Computed values

At the r2SCAN ΔSCF on r2SCAN+rVV10 geometries level, a C atom (bonded to 3 H and C; one of 6 alike) of intact adsorbed Al(OiPr)3 on α-cristobalite SiO2(101) surface with 4.9 single silanol groups per nm² (coverage 0.61 per nm²) (remark: its lab check passed, but had no case like this) shows a core-level C 1s binding energy (from the vacuum level of the adsorbate-free surface, calibrated to one measured line) of 289.78 eV.
At the PBEsol ΔSCF on r2SCAN+rVV10 geometries level, a C atom (bonded to 3 H and N; one of 4 alike) of intact adsorbed SiMe2(NMe2)2 on amorphous Al2O3 with 7.2 OH groups/nm² (coverage 0.90 per nm²) (remark: its lab check passed, but had no case like this; one small patch, and a learned potential made the glass; the surface is metastable, as it has a lower form) shows a core-level C 1s binding energy (from the vacuum level of the adsorbate-free surface, calibrated to one measured line) of 291.13 eV.
According to RPBE ΔSCF on r2SCAN+rVV10 geometries, a C atom (bonded to 3 H and N; one of 3 alike) of intact adsorbed NMe3 on bare Mo(110) (coverage 0.89 per nm²) (remark: its lab check passed, but had no case like this) has a core-level C 1s binding energy (from the Fermi level, calibrated to one measured line) of 285.77 eV.
According to HSE06 ΔSCF on r2SCAN+rVV10 geometries, a C atom (bonded to 3 H and C; one of 2 alike) of intact adsorbed acetylacetone (enol) on amorphous HfO2 with 6.7 OH per nm² (coverage 0.84 per nm²) (remark: its lab check passed, but had no case like this; one small patch, and a learned potential made the glass) has a core-level C 1s binding energy (from the vacuum level of the adsorbate-free surface, calibrated to one measured line) of 290.03 eV.
According to RPBE ΔSCF on r2SCAN+rVV10 geometries, a C atom (in C2H5; bonded to 3 H and C; one of 2 alike) of the adsorbed product of the step ZnEt* → Zn* + Et* (earlier: ZnEt2 dissociates at its bond to Et) on clean Ir(111) (coverage 0.98 per nm²) (remark: its lab check passed, but had no case like this; the product may have lower forms) has a core-level C 1s binding energy (from the Fermi level, calibrated to one measured line) of 283.71 eV.
According to HSE06 ΔSCF on r2SCAN+rVV10 geometries, a C atom (in C9H10O2Ru; bonded to H, 2 C and Ru; one of 5 alike) of reacted RuCpEt(CO)2 (inserted into a surface Si-N bond) on amorphous Si3N4 with areal densities of 4.3 × 10¹⁴ NH2/cm² and 4.3 × 10¹⁴ NH/cm² (coverage 0.86 per nm²) (remark: its lab check passed, but had no case like this; one small patch, and a learned potential made the glass; the surface is metastable, as it has a lower form; other products may be lower) has a core-level C 1s binding energy (from the vacuum level of the adsorbate-free surface, calibrated to one measured line) of 288.61 eV.
According to PBEsol ΔSCF on r2SCAN+rVV10 geometries, a C atom (bonded to 3 H and C) of intact adsorbed EtOH on Ru(0001) slab with an ordered (2×2) overlayer of O adatoms in threefold hcp positions (¼ monolayer) (coverage 0.99 per nm²) (remark: the hole is probably overscreened in this small cell) has a core-level C 1s binding energy (from the Fermi level, calibrated to one measured line) of 284.97 eV.
At the r2SCAN ΔSCF on r2SCAN+rVV10 geometries level, a C atom (bonded to 3 H and C) of intact adsorbed acetic acid on pristine p(2×2)-reconstructed Si(100) with buckled dimers (coverage 0.85 per nm²) shows a core-level C 1s binding energy (from the vacuum level of the adsorbate-free surface, calibrated to one measured line) of 289.45 eV.
According to PBEsol ΔSCF on r2SCAN+rVV10 geometries, a C atom (bonded to H, O and 2 C; one of 3 alike) of gaseous triisopropoxooxovanadium (VO(OiPr)3) (isolated molecule) (remark: its lab check passed, but lacked some of these elements) has a core-level C 1s binding energy (from the vacuum level, calibrated to one measured line) of 291.98 eV and a core-level C 1s binding-energy shift (relative to C bonded to 4 H in gaseous CH4) of 1.14 eV.
At the HSE06 ΔSCF on r2SCAN+rVV10 geometries level, a C atom (bonded to H, O and 2 C) of intact adsorbed iPrOH on bare non-crystalline InGaZnO4 (coverage 0.86 per nm²) (remark: its lab check passed, but had no case like this; one small patch, and a learned potential made the glass) shows a core-level C 1s binding energy (from the vacuum level of the adsorbate-free surface, calibrated to one measured line) of 292.73 eV.
At the r2SCAN ΔSCF on r2SCAN+rVV10 geometries level, a C atom (in C6H18HfN3; bonded to 3 H and N; one of 6 alike) of the adsorbed product of the step O-H* + Hf(NMe2)4 → O-Hf(NMe2)3* + HNMe2 on GaAs(110) with 1 ML of OH on Ga and 1 ML of H on As (1 ML = one per top-layer atom of that element) (coverage 0.74 per nm²) (remark: its lab check passed, but had no case like this; the surface is metastable, as it has a lower form; the product may have lower forms) shows a core-level C 1s binding energy (from the vacuum level of the adsorbate-free surface, calibrated to one measured line) of 290.11 eV.
At the r2SCAN ΔSCF on r2SCAN+rVV10 geometries level, a C atom (in C8H10O2Ru; bonded to 3 C and Ru; one of 2 alike) of the adsorbed product of the step Ru(dmbd)(CO)3 → Ru(dmbd)(CO)2* + CO* (dmbd = 2,3-dimethylbutadiene) on clean W(110) (coverage 0.88 per nm²) (remark: its lab check passed, but had no case like this; the product may have lower forms; a charge-transfer final state, so the main line may lie higher) shows a core-level C 1s binding energy (from the Fermi level, calibrated to one measured line) of 284.36 eV.